r2SCAN run on LaPdGeO [P4/nmm] finished: formation enthalpy = -2.00 eV/atom